Calculated properties

We ran SOGGA on MgO₃V in Cmcm and found that its largest spin moment on one atom is 0.993 μB. When ordered Rb₂S₀.₅Se₀.₅ in P4/mmm (-0.5% biaxial strain in the (001) plane) is calculated with HSE03+SOC, the volume is 41.2 Å³/atom. When CoNiZnZr in F4̄3m (+0.5% uniaxial strain along [111]) is calculated with r2SCAN (remark: without LO-TO splitting), the highest zone-center phonon is 235 cm-1. When ordered MgHf₀.₅Ti₀.₅O₃ in R3 (-1.5% uniaxial strain along [0001]) is calculated with PBEsol (remark: without LO-TO splitting), the highest zone-center phonon is 764 cm-1. When antimony sulfobromide in C2/m (at 2 GPa) is calculated with vdW-DF2 (remark: without LO-TO splitting), the highest zone-center phonon is 287 cm-1. We ran rVV10 on Mo₃Se₂Te₄ in P3m1 and found that its volume is 25.4 Å³/atom. When Cu₂InMg in P4/mmm is calculated with HSE06, the calculated band gap is 0.00 eV. When BaO₈PdV₂ in P3̄ (+2% biaxial strain in the (11-20) plane, other dimensions held) is calculated with PBEsol, the lowest optical phonon at the zone centre (negative if imaginary) is 53.99 cm⁻¹, the mean electronic relative permittivity is 5.595 and the long-wavelength refractive index (mean over directions) is 2.365.